{"formula": "Al3InAsBi3", "sg": "Pmm2, no. 25", "xc": "PBEsol", "Voigt–Reuss–Hill shear modulus [GPa]": 23.11, "VRH Young's modulus [GPa]": 59.39, "highest phonon frequency at q = 0 for the cell used in the calculation [cm^-1]": 318.1, "alloy formation enthalpy from the Pmm2 parent compounds Al4AsBi3 and In4AsBi3 [meV per atom]": 6.500, "Voigt-Reuss-Hill Poisson ratio ν_VRH": 0.285, "longitudinal acoustic velocity (polycrystalline average) [km/s]": 3.567}
{"formula": "MgAg2GeS4", "sg": "P-42m", "xc": "PBEsol", "Voigt–Reuss–Hill shear modulus [GPa]": 17.78, "VRH Young's modulus [GPa]": 48.93, "elastic stiffness constant C11 [GPa]": 80.11, "elastic stiffness constant C12 [GPa]": 59.25, "elastic stiffness constant C13 [GPa]": 57.79}
{"formula": "Mg3ZnSe4", "sg": "R-3m", "xc": "MACE-MPA-0 (machine-learned potential)", "Voigt–Reuss–Hill shear modulus [GPa]": 35.65, "VRH Young's modulus [GPa]": 90.14, "elastic stiffness constant C11 [GPa]": 114.3, "elastic stiffness constant C12 [GPa]": 41.38, "elastic stiffness constant C13 [GPa]": 35.85, "elastic stiffness constant C33 [GPa]": 118.9}
{"formula": "rock-salt TiN", "sg": "Fm-3m", "xc": "PET-OMAD-S (machine-learned potential)", "Voigt–Reuss–Hill shear modulus [GPa]": 166.3, "VRH Young's modulus [GPa]": 417.1, "elastic stiffness constant C11 [GPa]": 594.8, "elastic stiffness constant C12 [GPa]": 126.8, "elastic stiffness constant C44 [GPa]": 131.9, "Voigt-Reuss-Hill Poisson ratio ν_VRH": 0.254, "observed": "shear modulus = 192 GPa (cubic), Young's modulus = 340 GPa, C11 = 625 GPa (cubic), C12 = 165 GPa (cubic), C44 = 170 GPa (cubic), Poisson's ratio = 0.19 (polycrystal, 298 K)"}
{"formula": "Sc2InGaO6", "sg": "P-3m1", "xc": "MACE-MPA-0 (machine-learned potential)", "Voigt–Reuss–Hill shear modulus [GPa]": 41.90, "VRH Young's modulus [GPa]": 114.8, "elastic stiffness constant C11 [GPa]": 221.8, "elastic stiffness constant C12 [GPa]": 182.9, "elastic stiffness constant C13 [GPa]": 76.34, "elastic stiffness constant C33 [GPa]": 231.9}
{"formula": "NaAgF2", "sg": "P63/mmc", "xc": "PET-MAD-S 1.6 (machine-learned potential)", "Voigt–Reuss–Hill shear modulus [GPa]": 17.14, "VRH Young's modulus [GPa]": 46.91, "elastic stiffness constant C11 [GPa]": 77.00, "elastic stiffness constant C12 [GPa]": 40.45, "elastic stiffness constant C13 [GPa]": 51.32, "elastic stiffness constant C33 [GPa]": 108.9}
{"formula": "Zr2BTe", "sg": "R-3m, no. 166", "xc": "PET-OMat-S (machine-learned potential)", "Voigt–Reuss–Hill shear modulus [GPa]": 70.82, "VRH Young's modulus [GPa]": 175.9, "elastic stiffness constant C11 [GPa]": 194.1, "elastic stiffness constant C12 [GPa]": 63.12, "elastic stiffness constant C13 [GPa]": 71.87, "elastic stiffness constant C33 [GPa]": 222.2}
{"formula": "Zn2Cd3S2Te3", "sg": "Imm2, no. 44", "xc": "PET-MAD-S 1.6 (machine-learned potential)", "Voigt–Reuss–Hill shear modulus [GPa]": 18.13, "VRH Young's modulus [GPa]": 48.34, "highest phonon frequency at q = 0 for the cell used in the calculation [cm^-1]": 289.1, "alloy formation enthalpy from the Imm2 parent compounds Cd5S2Te3 and Zn5S2Te3 [meV per atom]": -2.760, "Voigt-Reuss-Hill Poisson ratio ν_VRH": 0.333, "longitudinal acoustic velocity (polycrystalline average) [km/s]": 3.674}